Calculated properties

Calculations on YbUTe$_{4}$ in Imm2 with r2SCAN+rVV10 yield a mean Bader atomic volume of ytterbium of 16.8 Å3, a mean Bader atomic volume of uranium of 21.9 Å3 and a mean Bader atomic volume of tellurium of 35.9 Å3.
With r2SCAN+U, we obtain for AuCr(SO$_{4}$)$_{2}$ in C2/m a mean Bader atomic volume of gold of 28.8 Å3, a mean Bader atomic volume of chromium of 7.6 Å3, a mean Bader atomic volume of sulfur of 3.5 Å3 and a mean Bader atomic volume of oxygen of 14.7 Å3.
With r2SCAN, we obtain for Sc6Rh5Zn in Immm a mean Bader atomic volume of scandium of 10.4 Å3, a mean Bader atomic volume of rhodium of 24.1 Å3 and a mean Bader atomic volume of zinc of 19.4 Å3.
Calculations on Y$_{8}$NTe$_{4}$Se$_{3}$ in R-3m with r2SCAN+rVV10 yield a mean Bader atomic volume of yttrium of 16.5 Å3, a mean Bader atomic volume of nitrogen of 19.5 Å3, a mean Bader atomic volume of tellurium of 39.3 Å3 and a mean Bader atomic volume of selenium of 30.9 Å3.
With r2SCAN, we obtain for SrAl2GeO6 in C2/c a mean Bader atomic volume of strontium of 17.6 Å3, a mean Bader atomic volume of aluminum of 3.6 Å3, a mean Bader atomic volume of germanium of 7.8 Å3 and a mean Bader atomic volume of oxygen of 17.7 Å3.
Calculations on KCe$_{2}$Cl$_{6}$ in C2/c with r2SCAN+U yield a mean Bader atomic volume of potassium of 21.4 Å3, a mean Bader atomic volume of cerium of 21.0 Å3 and a mean Bader atomic volume of chlorine of 31.0 Å3.
Calculations on Ag5GaBr8 in I-4m2 with r2SCAN+rVV10 yield a mean Bader atomic volume of silver of 23.2 Å3, a mean Bader atomic volume of gallium of 12.8 Å3 and a mean Bader atomic volume of bromine of 36.7 Å3.
Calculations on CeCd$_{3}$P$_{3}$ in P6$_{3}$/mmc with r2SCAN yield a mean Bader atomic volume of cerium of 20.9 Å3, a mean Bader atomic volume of cadmium of 21.6 Å3 and a mean Bader atomic volume of phosphorus of 27.6 Å3.
With r2SCAN+rVV10, we obtain for RbSnBrCl$_{2}$ in P2$_{1}$/m a mean Bader atomic volume of rubidium of 27.9 Å3, a mean Bader atomic volume of tin of 26.4 Å3, a mean Bader atomic volume of bromine of 40.9 Å3 and a mean Bader atomic volume of chlorine of 33.5 Å3.
Calculations on Sr3YNi2O8 in Amm2 with r2SCAN+U yield a mean Bader atomic volume of strontium of 15.4 Å3, a mean Bader atomic volume of yttrium of 13.1 Å3, a mean Bader atomic volume of nickel of 6.9 Å3 and a mean Bader atomic volume of oxygen of 12.6 Å3.
Calculations on Pb3Bi2Te6 in R-3m with r2SCAN+rVV10 yield a mean Bader atomic volume of lead of 27.4 Å3, a mean Bader atomic volume of bismuth of 27.8 Å3 and a mean Bader atomic volume of tellurium of 40.3 Å3.
Calculations on NiC$_{4}$N$_{6}$ in P4$_{2}$/mnm with r2SCAN yield a mean Bader atomic volume of nickel of 8.7 Å3, a mean Bader atomic volume of carbon of 7.5 Å3 and a mean Bader atomic volume of nitrogen of 17.8 Å3.
With r2SCAN+rVV10, we obtain for vulcanite CuTe a mean Bader atomic volume of copper of 13.0 Å3 and a mean Bader atomic volume of tellurium of 32.4 Å3.
With r2SCAN+rVV10, we obtain for Na$_{2}$TlCeSe$_{4}$ in P2/m a mean Bader atomic volume of sodium of 9.6 Å3, a mean Bader atomic volume of thallium of 22.7 Å3, a mean Bader atomic volume of cerium of 20.3 Å3 and a mean Bader atomic volume of selenium of 36.7 Å3.
Calculations on K2SrCdBi2 in Pmc21 with r2SCAN+rVV10 yield a mean Bader atomic volume of potassium of 24.1 Å3, a mean Bader atomic volume of strontium of 22.2 Å3, a mean Bader atomic volume of cadmium of 28.7 Å3 and a mean Bader atomic volume of bismuth of 55.1 Å3.
Calculations on LaPt$_{3}$Al$_{2}$ in Cmcm with r2SCAN yield a mean Bader atomic volume of lanthanum of 21.5 Å3, a mean Bader atomic volume of platinum of 26.7 Å3 and a mean Bader atomic volume of aluminum of 5.8 Å3.
Calculations on Ce2HfNbN5 in Cmc21 with r2SCAN yield a mean Bader atomic volume of cerium of 17.2 Å3, a mean Bader atomic volume of hafnium of 10.9 Å3, a mean Bader atomic volume of niobium of 10.8 Å3 and a mean Bader atomic volume of nitrogen of 13.6 Å3.
Calculations on KCuPuSeS$_{2}$ in P2$_{1}$/m with r2SCAN+rVV10 yield a mean Bader atomic volume of potassium of 20.8 Å3, a mean Bader atomic volume of copper of 13.6 Å3, a mean Bader atomic volume of plutonium of 19.0 Å3, a mean Bader atomic volume of selenium of 33.2 Å3 and a mean Bader atomic volume of sulfur of 30.7 Å3.
With r2SCAN, we obtain for PtAgSb in F-43m a mean Bader atomic volume of platinum of 21.7 Å3, a mean Bader atomic volume of silver of 18.6 Å3 and a mean Bader atomic volume of antimony of 22.7 Å3.
With r2SCAN, we obtain for Hf4MnNiP2 in Pm a mean Bader atomic volume of hafnium of 14.6 Å3, a mean Bader atomic volume of manganese of 17.3 Å3, a mean Bader atomic volume of nickel of 16.9 Å3 and a mean Bader atomic volume of phosphorus of 19.7 Å3.
Calculations on K$_{4}$CdBr$_{6}$ in R-3c with r2SCAN+rVV10 yield a mean Bader atomic volume of potassium of 21.7 Å3, a mean Bader atomic volume of cadmium of 16.8 Å3 and a mean Bader atomic volume of bromine of 40.6 Å3.
With r2SCAN+rVV10, we obtain for Ba3AcSb3 in Cc a mean Bader atomic volume of barium of 30.0 Å3, a mean Bader atomic volume of actinium of 30.2 Å3 and a mean Bader atomic volume of antimony of 52.3 Å3.
With r2SCAN, we obtain for Y$_{3}$CuSiS$_{7}$ in P6$_{3}$ a mean Bader atomic volume of yttrium of 14.5 Å3, a mean Bader atomic volume of copper of 12.7 Å3, a mean Bader atomic volume of silicon of 5.3 Å3 and a mean Bader atomic volume of sulfur of 25.7 Å3.
Calculations on Hf3Co2Zn3 in P-62m with r2SCAN yield a mean Bader atomic volume of hafnium of 14.4 Å3, a mean Bader atomic volume of cobalt of 16.6 Å3 and a mean Bader atomic volume of zinc of 17.6 Å3.
Calculations on orthorhombic Ca$_{2}$Si with r2SCAN yield a mean Bader atomic volume of calcium of 16.3 Å3 and a mean Bader atomic volume of silicon of 50.1 Å3.
With r2SCAN+rVV10, we obtain for C$_{5}$H$_{6}$N$_{2}$O$_{3}$ in P2$_{1}$/c a mean Bader atomic volume of carbon of 8.6 Å3, a mean Bader atomic volume of hydrogen of 3.8 Å3, a mean Bader atomic volume of oxygen of 17.4 Å3 and a mean Bader atomic volume of nitrogen of 13.1 Å3.
Calculations on Ba$_{2}$AgF$_{6}$ in Cmce with r2SCAN yield a mean Bader atomic volume of silver of 14.9 Å3, a mean Bader atomic volume of barium of 23.9 Å3 and a mean Bader atomic volume of fluorine of 14.1 Å3.
With r2SCAN, we obtain for Ta$_{3}$FeRu$_{2}$ in Cmmm a mean Bader atomic volume of tantalum of 14.0 Å3, a mean Bader atomic volume of iron of 13.3 Å3 and a mean Bader atomic volume of ruthenium of 18.4 Å3.
With r2SCAN, we obtain for EuMnOTe$_{2}$ in C2/m a mean Bader atomic volume of europium of 18.5 Å3, a mean Bader atomic volume of manganese of 11.7 Å3, a mean Bader atomic volume of oxygen of 13.5 Å3 and a mean Bader atomic volume of tellurium of 34.3 Å3.
With r2SCAN+U, we obtain for Tl$_{2}$PbNi$_{2}$O$_{6}$ in C2/m a mean Bader atomic volume of thallium of 20.4 Å3, a mean Bader atomic volume of lead of 13.9 Å3, a mean Bader atomic volume of nickel of 9.0 Å3 and a mean Bader atomic volume of oxygen of 12.8 Å3.
With r2SCAN+rVV10, we obtain for RaAl$_{2}$S$_{4}$ in Cccm a mean Bader atomic volume of radium of 31.2 Å3, a mean Bader atomic volume of aluminum of 5.1 Å3 and a mean Bader atomic volume of sulfur of 35.1 Å3.
With r2SCAN+rVV10, we obtain for In$_{3}$BiSe in P2$_{1}$/m a mean Bader atomic volume of indium of 26.9 Å3, a mean Bader atomic volume of bismuth of 35.8 Å3 and a mean Bader atomic volume of selenium of 33.3 Å3.